DFT results

hexagonal ZrO (P-62m, no. 189), hydrogen substituting for oxygen, site fraction 1/18 / HSE12 / DOS within ~0.4 eV of EF 0.143 states/eV per atom